DFT results

Ti2CF in No. 166 / r2SCAN / net magnetic moment μ 0.00 Bohr magnetons per atom